First-principles data

YScO2(O2) [P2_1/m] by r2SCAN -> mean atomic volume 11.8 Å³ per atom